With LDA, we obtain for a freestanding sheet of rhombohedral GeSe (germanium selenide) in #166 (3 layers) (remark: doubtful: the gap is so narrow that the bands may be inverted) an average electron effective mass of 0.26 m_e. Calculations on Ga4B2N4AsP in Cm with LDA (remark: doubtful) yield an average electron effective mass of 0.22 m_e. Calculations on orthorhombic AgLiTl2IBrCl2 in #25 with vdW-DF-C09 yield an average electron effective mass of 0.75 m_e. With HSE06, we obtain for monoclinic V2NiCuO7 in #9 an average electron effective mass of 3.18 m_e. With PBEsol, we obtain for monoclinic Zn2HgMgTeSe3 in #8 an average electron effective mass of 0.08 m_e. Calculations on monoclinic PtSnHfS6 in #8 with GLLB-SC (remark: doubtful) yield an average electron effective mass of 1.20 m_e. With HSE06+D3, we obtain for a freestanding sheet of orthorhombic PtOF2 in #29 (1 layer) an average electron effective mass of 1.34 m_e. Calculations on monoclinic TaLi2O3 in #12 with r2SCAN yield an average electron effective mass of 1.65 m_e.